Computed values

We ran HSE06+D3(BJ) on 3R-NbS2 (space group R3m) and found that its volume is 18.1 Å³/atom.